Computed values

| Compound | System | Theory | Remark | ΔE_ads relative to the clean surface (positive = weaker adsorption) [eV] |
|---|---|---|---|---|
| NH₃ on Ru(0001) precovered with 1.3 ethylbenzene molecules per nm² | 1.59 nm² cell, PhEt: ethylbenzene | RPBE//rev-vdW-DF2 | the same calculation in rev-vdW-DF2 missed its lab check on clean surfaces; the clean surface's cell may differ in width | 0.22 |
| SiI₃ on Co/Si-terminated CoSi(100) with 7.7 preadsorbed O atoms/nm² | surface cell area 1.17 nm² | r2SCAN+rVV10//rev-vdW-DF2 | the same calculation in rev-vdW-DF2 missed its lab check on clean surfaces; the surface itself rearranges; the layer rearranges into a lower form than its reference; an adsorbed state may be short-lived; the layer has a lower arrangement that the search missed; the slab's lower magnetic state isn't used | 0.02 |
| O adatom on acetylacetonate-covered Rh(111) (1.9 ligands nm⁻²) | 1.57 nm² cell, acac: acetylacetonate | optB88-vdW//rev-vdW-DF2 | the same calculation in rev-vdW-DF2 missed its lab check on clean surfaces; the clean surface's cell may differ in width | 0.05 |
| atomic O adsorbed on Mo(110) precovered with 11.4 O per nm² | 1.75 nm² cell | optB88-vdW//rev-vdW-DF2 | the same calculation in rev-vdW-DF2 missed its lab check on clean surfaces; the layer rearranges into a lower form than its reference; the clean surface's cell may differ in width | 0.85 |
| Ir(EtCp)(chd) adsorbed on Ir(111) precovered with 5.6 NH per nm² | 1.61 nm² cell, chd: 1,3-cyclohexadiene | RPBE//rev-vdW-DF2 | the same calculation in rev-vdW-DF2 missed its lab check on clean surfaces; the layer has a lower arrangement that the search missed; the search may have missed a lower arrangement of the layer; it binds differently on the clean surface | -0.24 |
| SiH3SiHSiH3 adsorbed on Ru/Si-terminated CsCl-type RuSi(110) precovered with 1.2 dmbd per nm² | 1.7 nm² cell, dmbd: 2,3-dimethylbutadiene | RPBE//rev-vdW-DF2 | the same calculation in rev-vdW-DF2 missed its lab check on clean surfaces; a bond is so stretched that an adsorbate may be little more than its pieces; an adsorbed state may be short-lived; the clean surface's cell may differ in width | 0.57 |
| SiH₄ on Si-terminated tetragonal MoSi₂(112) in the presence of preadsorbed molybdenum (19.4 × 10¹⁴ atoms/cm²) | surface cell area 1.24 nm² | optB88-vdW//rev-vdW-DF2 | the same calculation in rev-vdW-DF2 missed its lab check on clean surfaces; the surface itself rearranges; it may split as it lands; it binds differently on the clean surface | -2.08 |
| Al(acac)(CH3) adsorbed on Al-terminated θ-CuAl2(001) precovered with 10.9 O per nm² | 1.46 nm² cell, acac: acetylacetonate | optB88-vdW//rev-vdW-DF2 | the same calculation in rev-vdW-DF2 missed its lab check on clean surfaces; the surface itself rearranges; the layer rearranges into a lower form than its reference; the layer has a lower arrangement that the search missed; may include a further rebuilding of the surface; it binds differently on the clean surface | -0.04 |